DFT results

Within r²SCAN+SOC, ordered Cu2Al0.5In0.5S3 (Cm, No. 8) (remark: doubtful: it includes the strain energy of another functional's geometry) is found to have an energy of mixing from Cu2AlS3 and Cu2InS3 in the Imm2 structure of 4.568 meV/atom.